## CuInSn (space group R$\bar{3}$m)
r²SCAN+D3(BJ)-ATM results
remark: doubtful
total-energy difference E − E_F$\bar{4}$3m: 2.26 meV/atom

## ZrNiCuAl (space group P$\bar{6}$m2)
SCAN results
remark: doubtful: it includes the strain energy of another functional's geometry
total-energy difference E − E_F$\bar{4}$3m: -13.59 meV/atom

## HfPtGe (space group P63mc)
HSE06 results
remark: doubtful: it includes the strain energy of another functional's geometry
total-energy difference E − E_F$\bar{4}$3m: 99.05 meV/atom

## ZrAuGa (space group P63mc)
WC results
remark: doubtful: it includes the strain energy of another functional's geometry
total-energy difference E − E_F$\bar{4}$3m: -76.02 meV/atom

## MgCuP (space group P4/nmm)
LDA results
total-energy difference E − E_F$\bar{4}$3m: -71.58 meV/atom

## AgAuSn (space group I4mm)
LDA results
remark: doubtful: it includes the strain energy of another functional's geometry
total-energy difference E − E_F$\bar{4}$3m: -1.87 meV/atom